First-principles data

compound, space group, case, method, ionisation energy [eV]
GeSiO4, P2/c, "(001) surface, 7.0 Å film", r²SCAN, 7.6